Computed values

When a V_O–2H complex near the o-Hf₀.₅Zr₀.₅O₂(100)/a-SiO₂ interface (3.0 Å deep in the o-phase Hf₀.₅Zr₀.₅O₂, relative to interface 1) is calculated with r2SCAN meta-GGA (remark: one site in one model; a metastable level in HSE06; the passivant doesn't stay bonded at the defect; its depth differs with its charge; the same calculation in HSE06 missed its lab check), the ε(+3/+2) above the valence band of orthorhombic-phase Hf₀.₅Zr₀.₅O₂ is 1.36 eV.
When an O vacancy near the interface of orthorhombic Hf0.5Zr0.5O2(100) on amorphous Al2O3 (0.0 Å into the amorphous Al2O3 from interface 1) is calculated with HISS (remark: one site in one model; a lower structure may be missing; the same calculation in HSE06 missed its lab check), the ε(+2/+1) above the valence band of orthorhombic-phase Hf₀.₅Zr₀.₅O₂ is 4.88 eV.